Task: estimate the rev-vdW-DF2 result for BTe in Fmm2.
Answer: cell volume per atom 21.1 Å^3/atom

Task: estimate the HSE06 result for BeMgSi2P4 in I-4.
Answer: cell volume per atom 18.6 Å^3/atom

Task: estimate the PBEsol result for SrPd2Al in P63/mmc.
Answer: room-temperature resistivity 10.5 μΩ·cm

Q: What does PBEsol give for CoPdGe4 in R-3m (-3% biaxial strain in the (0001) plane) (remark: doubtful)?
A: The strain-induced change in total energy is 7.975 meV/atom.